DFT results

A primary Ga recoil in gallium phosphide (GaP) (F-43m, No. 216) (bonded to 4 P, 144-atom cell at 0 K, kicked about 3° off [-1-1-1], 68° from pointing at a bonded neighbour, on a line that passes 2.1 Å from the P atom 4.0 Å ahead, one trajectory after a recoil of 9.95 eV) was studied in r2SCAN molecular dynamics, where its distance of the primary knock-on atom (PKA) from its initial position at 5.15 fs equals 0.27 Å, its distance of the primary knock-on atom (PKA) from its initial position at 9.52 fs equals 0.49 Å, its distance of the primary knock-on atom (PKA) from its initial position at 11.76 fs equals 0.60 Å, its distance of the primary knock-on atom (PKA) from its initial position at 18.68 fs equals 0.94 Å, its distance of the primary knock-on atom (PKA) from its initial position at 25.96 fs equals 1.27 Å and its distance of the primary knock-on atom (PKA) from its initial position at 39.29 fs equals 1.83 Å.

Within r2SCAN molecular dynamics, a primary Sb recoil in aluminum antimonide (AlSb) (F-43m, No. 216) (bonded to 4 Al, 144-atom cell at 0 K, kicked along [1 0.08 0.09], 55° from pointing at a bonded neighbour, on a line that passes 1.6 Å from the Al atom 4.9 Å ahead, one trajectory after a recoil of 14.3 eV) is found to have a distance of the primary knock-on atom (PKA) from its initial position at 7.57 fs of 0.36 Å, a distance of the primary knock-on atom (PKA) from its initial position at 9.98 fs of 0.47 Å, a distance of the primary knock-on atom (PKA) from its initial position at 14.91 fs of 0.69 Å, a distance of the primary knock-on atom (PKA) from its initial position at 22.69 fs of 1.03 Å, a distance of the primary knock-on atom (PKA) from its initial position at 33.96 fs of 1.47 Å and a distance of the primary knock-on atom (PKA) from its initial position at 53.07 fs of 2.14 Å.